{"compound": "4H-silicon carbide", "space_group": "P6_3mc", "system": "antisite Si on the C sublattice neighboring antisite Si on the C sublattice, in its lowest form at each charge", "method": "r2SCAN", "remark": "not checked against measurements", "lowest principal value of the elastic dipole (positive if it expands the crystal) (charge +2, Fermi level at the valence band top) [eV]": 17.5, "middle principal value of the elastic dipole (positive if it expands the crystal) (charge +2, Fermi level at the valence band top) [eV]": 45.9, "highest principal value of the elastic dipole (positive if it expands the crystal) (charge +2, Fermi level at the valence band top) [eV]": 52.9}
{"compound": "the reaction 5 MoCl4(g) + 29/3 SiH3CH3(g) → Mo5Si3(s) + 20/3 SiCl3CH3(g) + 13 H2(g) + 3 CH4(g)", "method": "CCSD(T) with measured sublimation enthalpies and rev-vdW-DF2's formation energy of the solid", "reaction enthalpy at 298 K [eV]": -25.12}
{"compound": "layered hexagonal (held flat) AlN with Ca on 25% of the cation sites and Ge on 25% of the cation sites", "system": "stress-free, one quasi-random Al24Ca12Ge12N48 cell", "method": "r²SCAN+rVV10", "effective coordination number of N": 3.6, "mean bond length of N [Å]": 1.966}
{"compound": "gaseous BH2Ph", "system": "name: phenylborane", "method": "G0W0@ωB97X-D3(BJ)//ωB97X-D3(BJ)", "remark": "not checked against measurements", "binding energy of occupied level 13 (counted from the highest, with levels of like energy grouped) [eV]": 23.7, "binding energy of occupied level 14 (counted from the highest, with levels of like energy grouped) [eV]": 26.5}
{"compound": "bare Ru(0001)", "system": "band of the rock of CH3 bonded to N (the highest in wavenumber of 3 such; one mode per cell) at the reacting site after the step SiMe3* → SiMe2* + Me* (earlier: SiMe3(NMe2) dissociates at its bond to NMe2), 1.0 nm² cell", "method": "PBEsol", "remark": "such values missed their lab check in r2SCAN+rVV10; the product may have lower forms", "harmonic wavenumber [cm-1]": 1159}
{"compound": "Ir monomer at an A step (square microfacet) on Pt(111)", "method": "PBEsol", "remark": "functionals disagree on its spin", "distance to the nearest Pt atom (at the step's foot) [Å]": 2.53, "Bader charge (at the step's foot) [e]": 0.11, "magnitude of its Hirshfeld spin moment (at the step's foot) [μB]": 0.00}
{"compound": "iridium monosilicide (IrSi)", "space_group": "Pnma", "system": "Br trapped at a vacancy of Ir, Br next to 6 Si and 1 Ir", "method": "RPBE on rescaled r²SCAN geometries", "remark": "not checked against measurements; the lowest interstitial has a host atom off its site, which may take a high barrier to reach; the small cell strains the interstitial, raising its energy", "binding energy of interstitial Br to the vacancy (positive if they attract, without zero-point energy) [eV]": 3.18, "binding energy of interstitial Br to the vacancy (positive if they attract, with zero-point energy from r2SCAN) [eV]": 3.18}
{"compound": "layered hexagonal (held flat) GaN with Be on 8.33% of the cation sites and Ti on 8.33% of the cation sites", "system": "stress-free, one quasi-random Ga40Be4Ti4N48 cell", "method": "PBEsol", "remark": "not checked against measurements", "lattice constant a [Å]": 3.276, "lattice constant c [Å]": 4.715}
{"compound": "amorphous In-Zn mixed oxide with a molar In-to-Zn ratio of 2:1", "system": "O atom (neighbours In at 2.04 Å (which has 6 O), In at 2.08 Å (5 O), In at 2.23 Å (3 O); 2.43 Å from the defect) at an O vacancy with one H 2.8 Å away (charge -1; as H on metal; the missing O was bonded to 3 In; the metals nearest to the vacant site are In at 1.4 Å, Zn at 2.0 Å, Zn at 2.4 Å, In at 2.5 Å and Zn at 3.2 Å)", "method": "r2SCAN", "remark": "such values missed their lab check; a learned potential made the glass; the structure isn't a minimum in HSE06; it may ionize in a larger cell; metals trap two of the electrons, and in HSE06 such forms are almost never as stable as charge +1", "quadrupole coupling C_Q of ¹⁷O [MHz]": 3.91, "field-gradient asymmetry η": 0.15}
{"compound": "Ti2Ni-type Mg2Pd", "system": "r2SCAN structure", "method": "r²SCAN with spin–orbit coupling + Boltzmann transport with a constant relaxation time", "remark": "the same calculation in r2SCAN missed its lab check on Hall coefficients for a constant mean free path", "ordinary weak-field Hall coefficient at 295 K (negative if electron-like) [×10⁻¹⁰ m³/C]": -2.39}
{"compound": "RhCp(CO)2 adsorbed on Rh(211) precovered with 7.9 O per nm²", "system": "1.78 nm² cell", "method": "rev-vdW-DF2", "remark": "this method missed its lab check on clean surfaces; the layer rearranges into a higher form than its reference, and a lower one may exist; an adsorbate's ring lies on the surface, and has nearly left its metal; a bond is so stretched that an adsorbate may be little more than its pieces; it may split as it lands", "change in adsorption energy from the clean surface (positive if weaker) [eV]": 2.66}
{"compound": "amorphous indium gallium zinc oxide with an atomic ratio of In:Ga:Zn = 2:3:1", "system": "O atom (neighbours Ga at 1.84 Å (which has 5 O), Zn at 1.97 Å (4 O), In at 2.06 Å (5 O)), defect-free, quenched sample 8, 1 eV broadening, energy scale calibrated to ZnO's measured peak", "method": "r²SCAN with a full core hole", "remark": "such values missed their lab check; a learned potential made the glass", "onset of the O K-edge absorption (where the cross-section reaches 0.25 Mb) [eV]": 531.99, "centroid of the O K-edge absorption (over 528 to 548 eV) [eV]": 538.67, "peak energy of the O K-edge absorption (1st of 3 peaks) [eV]": 534.4, "peak energy of the O K-edge absorption (2nd of 3 peaks) [eV]": 542.3, "peak energy of the O K-edge absorption (3rd of 3 peaks) [eV]": 545.8}
{"compound": "Al2O3 on (110) In0.5Ga0.5As", "system": "Ga atom (bonded to 3 As at 2.40 to 2.42 Å; 2.6 Å from the defect's centre; 1.4 Å into the In0.5Ga0.5As from the interface) at an As dangling bond (backed by two Ga and one In) with added F (charge 0; 0.9 Å into the In0.5Ga0.5As from the interface) in a stack", "method": "PBEsol ΔSCF on HSE06 geometries", "remark": "atoms' shifts narrowly missed their lab check; one small model of the interface; the alloy is an ordered stand-in", "core-level Ga 2p binding-energy shift (relative to the same atom without the defect) [eV]": -0.14, "initial-state part of the Ga 2p shift (relative to the same atom without the defect) [eV]": 0.04, "final-state (screening) part of the Ga 2p shift (relative to the same atom without the defect) [eV]": -0.18}
{"compound": "amorphous In-Ga mixed oxide with a molar In-to-Ga ratio of 3:1", "system": "Ga atom (bonded to 4 O; 3.96 Å from the defect) at interstitial H (charge +1; as a hydroxyl; nearest metals In at 2.4 Å, In at 2.6 Å, In at 2.6 Å, In at 2.8 Å and In at 2.9 Å)", "method": "HSE06 on r²SCAN geometries", "remark": "such values missed their lab check; a learned potential made the glass", "quadrupole coupling C_Q of ⁷¹Ga [MHz]": -23.3}
{"compound": "bare TiC(100)", "system": "ordered monolayer of the amine C12H27N (R-NH2 → RNH2*, R = dodecyl)", "method": "r²SCAN+rVV10 on rev-vdW-DF2 geometries", "remark": "this kind of calculation missed its lab check", "packing density with the lowest energy per molecule (out of 3.57, 4.29 and 5.36) [molecules/nm²]": 3.57}
{"compound": "transition state of the gas-phase protolysis Pt(CH3)CpI2 + HI → PtCpI3 + CH4", "system": "singlet path", "method": "ωB97X-D3(BJ)", "magnitude of the imaginary frequency [cm-1]": 748, "Pt-H distance (additional bond between the two reactants) [Å]": 1.98, "Pt-H Mayer bond order (additional bond between the two reactants)": 0.14, "total Hirshfeld charge on the first reactant's atoms [e]": 0.45}